DFT results

Ru(CH3)Cp(CO)2 adsorbed on Ru(0001) precovered with 6.3 CH3 per nm², surface cell area 1.59 nm² | RPBE//rev-vdW-DF2 (remark: the same calculation in rev-vdW-DF2 missed its lab check on clean surfaces; the layer rearranges into a higher form than its reference, and a lower one may exist; it may split as it lands; the search may have missed a lower arrangement of the layer) | ΔE$_{ads}$ relative to the clean surface (positive = weaker adsorption): 2.16 eV
CH$_{3}$CH(CH$_{3}$)OH adsorbed on the Ir(111) surface with 1.9 preadsorbed Cp ligands per nm², surface cell area 1.61 nm² | optB88-vdW//rev-vdW-DF2 (remark: the same calculation in rev-vdW-DF2 missed its lab check on clean surfaces; the layer has a lower arrangement that the search missed; the clean surface's cell may differ in width; it binds differently on the clean surface) | ΔE$_{ads}$ relative to the clean surface (positive = weaker adsorption): 0.15 eV
BH$_{2}$ on Mo(321) with 3.0 preadsorbed (CH$_{3}$)$_{3}$CN per nm², surface cell area 1.67 nm² | RPBE//rev-vdW-DF2 (remark: the same calculation in rev-vdW-DF2 missed its lab check on clean surfaces; the layer rearranges into a lower form than its reference; the search may have missed a lower arrangement of the layer; the clean surface's cell may differ in width) | ΔE$_{ads}$ relative to the clean surface (positive = weaker adsorption): -0.05 eV
atomic C adsorbed on Si-terminated tetragonal WSi2(112) precovered with 14.5 Si per nm², 1.24 nm² cell | optB88-vdW//rev-vdW-DF2 (remark: the same calculation in rev-vdW-DF2 missed its lab check on clean surfaces; the surface itself rearranges; the search may have missed a lower arrangement of the layer) | ΔE$_{ads}$ relative to the clean surface (positive = weaker adsorption): -1.31 eV
TaI$_{5}$ adsorbed on the Si-terminated TaSi$_{2}$(10$\bar{1}$2) surface pre-covered by 13.8 H nm⁻², surface cell area 1.53 nm² | optB88-vdW//rev-vdW-DF2 (remark: the same calculation in rev-vdW-DF2 missed its lab check on clean surfaces; an adsorbed state may be short-lived; the clean surface was searched harder than the layer; it binds differently on the clean surface) | ΔE$_{ads}$ relative to the clean surface (positive = weaker adsorption): 1.15 eV
TiCpCl3 adsorbed on Al-terminated γ-TiAl(110) precovered with 5.8 C2H5 per nm², surface cell area 1.37 nm² | rev-vdW-DF2 (remark: this method missed its lab check on clean surfaces; the surface itself rearranges; may include a further rebuilding of the surface; it binds differently on the clean surface) | ΔE$_{ads}$ relative to the clean surface (positive = weaker adsorption): 0.35 eV
SiH$_{3}$SiH$_{2}$SiH$_{2}$ on silicon-terminated tetragonal MoSi$_{2}$(112) with a pre-existing (CH$_{3}$)$_{3}$CN coverage of 2.4 per nm², surface cell area 1.65 nm² | RPBE//rev-vdW-DF2 (remark: the same calculation in rev-vdW-DF2 missed its lab check on clean surfaces; the clean surface's cell may differ in width) | ΔE$_{ads}$ relative to the clean surface (positive = weaker adsorption): 0.90 eV
atomic I adsorbed on Ni/Si-terminated NiSi(111) precovered with 1.3 iPr-amd per nm², 1.54 nm² cell, iPr-amd: N,N'-diisopropylacetamidinate | rev-vdW-DF2 (remark: this method missed its lab check on clean surfaces; the layer rearranges into a higher form than its reference, and a lower one may exist; the clean surface's cell may differ in width) | ΔE$_{ads}$ relative to the clean surface (positive = weaker adsorption): 0.20 eV
Rh(hfac)(CO)2 adsorbed on Rh(211) precovered with 11.2 B per nm², 1.78 nm² cell, hfac: hexafluoroacetylacetonate | rev-vdW-DF2 (remark: this method missed its lab check on clean surfaces; it binds differently on the clean surface) | ΔE$_{ads}$ relative to the clean surface (positive = weaker adsorption): 0.62 eV
AlH(CH$_{3}$)* on Al/Ni-terminated NiAl(110) bearing 2.4 pre-adsorbed 1-dimethylamino-2-propoxide (dmap) ligands per nm², 1.64 nm² cell, dmap: 1-dimethylamino-2-propoxide | RPBE//rev-vdW-DF2 (remark: the same calculation in rev-vdW-DF2 missed its lab check on clean surfaces; the layer has a lower arrangement that the search missed; the clean surface's cell may differ in width) | ΔE$_{ads}$ relative to the clean surface (positive = weaker adsorption): -0.53 eV